First-principles data

According to G0W0@r2SCAN (with r2SCAN's spin-orbit coupling added), Ca1 Hf1 Se6 Y2 in Pmn2_1 has a theoretical least direct gap by G0W0 with spin-orbit coupling of 1.46 eV and a theoretical excess of the least direct gap over the band gap by G0W0 with spin-orbit coupling of 0.00 eV.

At the G0W0@r2SCAN (with r2SCAN's spin-orbit coupling added) level, Hg2 In1 Li1 S4 in I-4 shows a theoretical least direct gap by G0W0 with spin-orbit coupling of 2.05 eV and a theoretical excess of the least direct gap over the band gap by G0W0 with spin-orbit coupling of 0.00 eV.

According to G0W0@r2SCAN (with r2SCAN's spin-orbit coupling added), Ca3HgZn2Al10Te20 in P1 has a theoretical least direct gap by G0W0 with spin-orbit coupling of 2.72 eV and a theoretical excess of the least direct gap over the band gap by G0W0 with spin-orbit coupling of 0.14 eV.

At the G0W0@r2SCAN (with r2SCAN's spin-orbit coupling added) level, Nb1 O2 in P2_1/c shows a theoretical least direct gap by G0W0 with spin-orbit coupling of 1.24 eV and a theoretical excess of the least direct gap over the band gap by G0W0 with spin-orbit coupling of 0.34 eV.

According to G0W0@r2SCAN (with r2SCAN's spin-orbit coupling added), K3 O1 Sb1 in Cm has a theoretical least direct gap by G0W0 with spin-orbit coupling of 2.09 eV and a theoretical excess of the least direct gap over the band gap by G0W0 with spin-orbit coupling of 0.00 eV.

At the G0W0@r2SCAN (with r2SCAN's spin-orbit coupling added) level, Al1 Au1 O2 in R-3m shows a theoretical least direct gap by G0W0 with spin-orbit coupling of 2.49 eV and a theoretical excess of the least direct gap over the band gap by G0W0 with spin-orbit coupling of 0.79 eV.

According to G0W0@r2SCAN (with r2SCAN's spin-orbit coupling added), ZnHfO3 in R-3 has a theoretical least direct gap by G0W0 with spin-orbit coupling of 6.39 eV and a theoretical excess of the least direct gap over the band gap by G0W0 with spin-orbit coupling of 0.24 eV.

According to G0W0@r2SCAN (with r2SCAN's spin-orbit coupling added), Li1 Na1 O7 Sn3 in P-1 has a theoretical least direct gap by G0W0 with spin-orbit coupling of 4.89 eV and a theoretical excess of the least direct gap over the band gap by G0W0 with spin-orbit coupling of 0.09 eV.

According to G0W0@r2SCAN (with r2SCAN's spin-orbit coupling added), F1 O2 Sn1 Y1 in P4/nmm has a theoretical least direct gap by G0W0 with spin-orbit coupling of 3.98 eV and a theoretical excess of the least direct gap over the band gap by G0W0 with spin-orbit coupling of 0.45 eV.

According to G0W0@r2SCAN (with r2SCAN's spin-orbit coupling added), H3 K1 N2 Sr1 in P2_1/m has a theoretical least direct gap by G0W0 with spin-orbit coupling of 3.38 eV and a theoretical excess of the least direct gap over the band gap by G0W0 with spin-orbit coupling of 0.02 eV.

At the G0W0@r2SCAN (with r2SCAN's spin-orbit coupling added) level, In1 Li6 N3 in P-1 shows a theoretical least direct gap by G0W0 with spin-orbit coupling of 2.84 eV and a theoretical excess of the least direct gap over the band gap by G0W0 with spin-orbit coupling of 0.00 eV.

According to G0W0@r2SCAN (with r2SCAN's spin-orbit coupling added), Hg2 In1 Na1 S4 in I-42m has a theoretical least direct gap by G0W0 with spin-orbit coupling of 1.76 eV and a theoretical excess of the least direct gap over the band gap by G0W0 with spin-orbit coupling of 0.00 eV.